First-principles data

Formula & Space group & Functional & Remark & net spin moment [μB/atom] \\
\hline
La₃FeSb₆ & #5 & r2SCAN & - & 0.00 \\
LuNiGa & #44 & r2SCAN & - & 0.00 \\
Mg₄SnTe₂ & #156 & r2SCAN & - & 0.00 \\
Ca2Y2Sb2O & I4/mmm & r2SCAN+rVV10 & - & 0.00 \\
LiLa2VO6 & P21/c & PBE & - & 0.00 \\
Cr₂NiB₂ & #71 & r2SCAN & - & 0.00 \\
La₅Mg₄Al & #166 & r2SCAN & - & 0.00 \\
LiCa₂CuN₂ & #47 & r2SCAN & - & 0.00 \\
Ti₂Rh₂SnSb & #122 & PBEsol & - & 0.00 \\
Li2FeF4 & C2/m & r2SCAN+U & the magnetic order is undecided & 0.57 \\
K₃Co₃GeO₈ & #81 & r2SCAN+U & the magnetic order is undecided & 0.27 \\
caesium bismuth bromide (Cs₃Bi₂Br₉) & #164 & r2SCAN+rVV10 & - & 0.00 \\
Mg2AuIn2 & I4/mmm & PBE & - & 0.00 \\
Tb2S3 & R-3c & r2SCAN & 4f moments left out & 0.00 \\
Cs₇Sn₂I₈Br₃ & #123 & r2SCAN+rVV10 & - & 0.00 \\
Zr₂W₃C₅ & #194 & r2SCAN & - & 0.00 \\
La₂MnSi₂H₂ & #63 & r2SCAN & - & 0.00 \\
Hf₂Ni₃Si₈ & #38 & r2SCAN & - & 0.00 \\
TiBe₂Ga & #225 & r2SCAN & - & 0.00 \\
Sr2SnSe4 & I41/a & r2SCAN & - & 0.00 \\
K₂CoF₅ & #123 & r2SCAN+U & - & 0.00 \\
CaBi₂O₆ & #162 & PBE & - & 0.00 \\
SmTaO4 & I41/amd & PBE & 4f moments left out & 0.00 \\
YGa2 & P6/mmm & PBE & - & 0.00 \\